Crystal, Space group, System, Theory, Remark, Result
"Si(110), with one H on each top Si atom", -, "etch step (*Si)(*SiH)2Si• + CF3I(g) → (*Si)(*SiH)2SiI + CF3(g) (the dangling bond taking I from CF3I), 1.25 nm² cell", r2SCAN+rVV10, -, zero-point energy correction to the adsorption energy prior to reaction 0 eV; vibrational zero-point energy of the separated products relative to that of the separated reactants -0.02 eV
the reaction cyclo[CH2CH2CH2CH2CH2CH2CHCH]* → cyclo[CH2CH2CH2CHCH2CH2CHCH]* + H* on Al/Cu-terminated θ-CuAl2(101), -, -, rev-vdW-DF2, not checked against measurements, reaction energy for separately adsorbed reactants and products 0.25 eV
cubic Y2O3, Ia-3, "Ca on Y's site next to Zr on Y's site, charge -1, spin 1/2, on the Y site with 6 O at a mean 2.28 Å and the Y site with 6 O at a mean 2.28 Å, about C1 symmetry, nucleus: Zr with 6 O at 2.14 to 2.29 Å, part of the defect and with the most spin", HSE06, hardly checked against measurements for such a metal; the isotropic part is numerically unsure by about 3 MHz; the isotropic part lacks core polarization, ⁹¹Zr isotropic hyperfine coupling constant -17.4 MHz
the first transition state in the aqueous cleavage of the Si-Si bond of SiF3-SiH2F (a cluster model of silicon) by HF2⁻, -, "3 further explicit waters, etchant at 1 mol/L, associative path; at this point: Si-O forms and H transfer", ωB97M-V/SMD//B3LYP-D4, -, Si–Si(leaving group) Wiberg bond index 0.89; central Si atomic charge (IAO) 1.63 e; IAO atomic charge on the departing Si atom 0.85 e; Si-O Wiberg bond order (forming bond) 0.25
"Li-B codoped zincblende ZnO with 4.17% and 4.17% of the cations replaced, respectively", -, "relaxed lattice parameters and positions (zero stress), one Zn₄₄Li₂B₂O₄₈ SQS, no configurational averaging", HSE06 on r2SCAN+rVV10 geometries, this method missed its lab check, calculated band gap (counting any defect levels) 2.4 eV
amorphous Ga-Zn mixed oxide with a molar Ga-to-Zn ratio of 1:2, -, "O atom (bonded to 1 Ga and 2 Zn; 2.76 Å from the defect) at interstitial H (charge -1; as H on metal; nearest metals Ga at 1.5 Å, Ga at 2.6 Å, Zn at 2.9 Å, Zn at 3.0 Å and Ga at 3.1 Å)", HSE06 on r2SCAN geometries, such values missed their lab check; a learned potential made the glass; usually not the lowest form at this charge; includes a lasting rearrangement of the glass, electric quadrupole coupling constant C_Q of the O-17 nucleus 5.87 MHz
amorphous Ga-Zn mixed oxide with a molar Ga-to-Zn ratio of 1:1, -, "O atom (neighbours Ga at 1.83 Å (which has 4 O), Zn at 1.94 Å (4 O), Zn at 2.02 Å (4 O); 3.4 Å from the defect) at an O vacancy (charge 0; the missing O was bonded to 1 Ga and 3 Zn; nearest metals Ga at 1.6 Å, Zn at 1.8 Å, Zn at 2.5 Å, Zn at 2.7 Å and Ga at 3.6 Å)", r2SCAN with a full core hole, such values missed their lab check; a learned potential made the glass, change in oxygen K-edge X-ray absorption onset energy from that of the same atom without the defect -0.21 eV; defect-induced shift of the same atom's O K-edge absorption centroid 0.32 eV
"Al- and H-doped o-ZrO₂ (Pca2₁), Al on 6.25% of cation sites and H on 3.12% of anion sites", -, "σ = 0, Zr₃₀Al₂O₆₂H₂ SQS (one configuration), homogeneous P reversal through Pbcm, O anions traversing the metal planes", r2SCAN+rVV10, -, mean displacement of the anion sublattice relative to the cation sublattice 0.756 Å; path-averaged effective charge of an anion -2.03 e
TiN(001)/a-HfO₂/TiN(001) stack, -, Ti atom (bonded to 5 N at 2.00 to 2.16 Å and 1 F at 2.17 Å; bonded to the added F; in the electrode's outer plane) at F on O's site (2.0 Å into the amorphous HfO2 from the electrode's outer plane) in a stack, PBEsol ΔSCF on r2SCAN geometries, "atoms' shifts narrowly missed their lab check; one small model of the interface; the stack has a lower, rebuilt form", "Ti 2p3/2 BE (vs. EF, calibrated to one measured line) 455.54 eV; Ti 2p core-level shift relative to the mean binding energy inside the defect-free electrode -0.08 eV; Ti 2p core-level shift in the initial-state approximation, relative to the average for atoms inside the electrode in the absence of the defect -0.07 eV; final-state contribution to the Ti 2p core-level shift relative to the mean line inside the electrode without the defect -0.01 eV"
bare W(110), -, "N atom (bonded to 2 C and Zr) of intact adsorbed Zr(NMe2)4, coverage 0.88 per nm²", r2SCAN+rVV10, "at best metastable, as a reacted form is lower", smallest bond length d(N–C) 1.44 Å; longest N–C bond 1.45 Å; r(N-Zr) 2.09 Å; vertical offset Δz from the highest non-H atom of the pre-adsorption surface 4.7 Å
zinc on the hafnium site near the interface of a-HfO₂ on a-InGa₃Zn₂O₈, -, "depth 0.9 Å in a-HfO₂ from interface 2, CN(O) = 6, EF at the a-InGa₃Zn₂O₈ VBM, chemical potentials from hcp Zn and hcp Hf", HSE06, one site in one model; a hybrid's energy for a metal is a doubtful reference; not checked against measurements, E_form(q = 0) 8.38 eV; E_form(q = -1) 10.43 eV; E_form(q = -2) 11.76 eV
homogeneous gas reaction in which TaH(CH₃)₂Cl₂ and BH₃ swap ligands to yield TaH₂(CH₃)Cl₂ and BH₂CH₃, -, -, ωB97X-D3(BJ), -, "length of the first reactant's tantalum–carbon bond undergoing reaction 2.13 Å; first-reactant Mayer bond order for the Ta–C bond that undergoes reaction 1.10; q_Hirshfeld(Ta) in the first reactant 0.63 e; length of the reacting B–H bond in the second reactant 1.20 Å; B-H Mayer BO (reacting bond, reactant 2) 0.98; net atomic charge of B in the second reactant from Hirshfeld analysis 0.18 e"
ordered Hf₀.₅Zr₀.₅O₂, "Pc, #7", "tantalum-for-hafnium substitution adjacent to an oxygen monovacancy, -3 charge state, polar o-phase, Hf and Zr ordered on alternate (001) planes, O site with O–Zr = 2.04–2.16 Å (×2) and O–Hf = 2.13 Å (×1)", r2SCAN, such values missed their lab check, "initial-state chemical shift of the oxygen 1s binding energy for one atom 2.2 Å from the centre of the defect, referenced to the perfect lattice -0.26 eV; initial-state ΔBE(O 1s) w.r.t. perfect crystal (one atom at r = 2.4 Å from defect center, 3rd highest value of 3 site types at this r) -0.33 eV; initial-state O 1s core-level binding energy shift relative to the pristine crystal for an atom 2.4 Å from the defect center (2nd highest value among 3 inequivalent site types at that distance) -0.20 eV; initial-state O 1s core-level binding-energy shift relative to the perfect crystal (single atom 2.4 Å from the defect center, highest value among 3 inequivalent sites at that distance) 0.04 eV; initial-state chemical shift of the oxygen 1s binding energy for one atom 2.5 Å from the centre of the defect, referenced to the perfect lattice -0.43 eV; oxygen 1s initial-state core-level shift (CLS) in binding energy with respect to the pristine crystal, for the one atom with the lower value among 2 inequivalent types 3.2 Å from the center of the defect -0.41 eV"
a Ga dangling bond (backed by three N) near the interface of SiO2 on the polar faces of Al0.25Ga0.75N, -, "0.6 Å into the Al0.25Ga0.75N from interface 1, the metal face, (0001), of Al0.25Ga0.75N against SiO2, total charge 0, reaction: among the atoms of Ga• + HCl, a step that breaks Ga-Cl, Ga-H, Ga-O and Cl-H and forms Al-Cl and O-H", HSE06 + transition-state theory with a kT/h prefactor, one path at one site in one model; a more direct path may be much lower; not checked against measurements, base-10 logarithm of the reverse rate constant (s⁻¹) including zero-point energy at 125 °C 1.5; base-10 logarithm of the reverse rate constant (s⁻¹) including zero-point energy at 400 °C 6.4
normal Si–Si bond carrying an added F atom close to the Si(001)/Si₄O₅N₂ interface, -, 0.1 Å from interface 2 on the amorphous Si₄O₅N₂ side, HSE06, one site in one model; a lower state of another sort isn't counted; its depth differs with its charge; not checked against measurements, "passivation reaction energy ΔEr (products minus reactants, F₂ molecules as the atom reservoir, EF at mid-gap of Si) -2.87 eV; passivation energy with HF, releasing 1/2 H₂ (negative if exothermic, Fermi level at Si midgap) 0.04 eV"
Pd₂Al₃, "P3̄m1, #164", "interstitial oxygen adjacent to an aluminum monovacancy, empty 1a site of the Al sublattice", r2SCAN, "not checked against measurements; a lower pair with a displaced host atom isn't counted; only metastable, as the same atoms are lower as a pair", ΔEf relative to the most stable O site (Pd-rich limit set by E_f = 0 for a native defect) 2.19 eV; ΔEf relative to the most stable O site (Al-rich limit set by E_f = 0 for a native defect) 3.52 eV; relative formation energy of O (most stable site = 0) at chemical potentials midway between the two limits 2.64 eV